Simulation summary

Within hybrid DFT (HSE06), the C self-interstitial in 3C-silicon carbide (3C polytype, charge 0, spin 1, about D2d symmetry, nucleus: C with 4 Si at 1.85 to 1.90 Å, 2.75 Å from the atom with the most spin, mean of 8 alike) is found to have an A<sub>iso</sub>(¹³C) of 11.6 MHz, a ¹³C anisotropic hyperfine parameter b (A∥ = a + 2b) of 1.65 MHz, a Voronoi spin population of the atom of 0.030 electrons, a s-projected spin magnetization within the atom's PAW sphere of 0.004 electrons and a net p-electron spin within the atom's projector augmented-wave sphere of 0.013 electrons.